Simulation summary

At the DFT-r2SCAN level, a Ga atom (bonded to 4 O; 3.51 Å from the defect) at an O vacancy (charge 0; the missing O was bonded to 1 In, 1 Ga and 2 Zn; nearest metals Ga at 1.5 Å, Zn at 1.7 Å, In at 2.3 Å, Zn at 2.6 Å and Zn at 3.3 Å) in InGaZnO4 (amorphous) (remark: not checked against measurements; a learned potential made the glass; with the core hole its sign may differ) shows an initial-state gallium 1s core-electron binding energy minus its mean value in the film without defects of -0.17 eV and a Ga 1s binding energy shift in the initial-state approximation, relative to the same atom without the defect of 0.03 eV.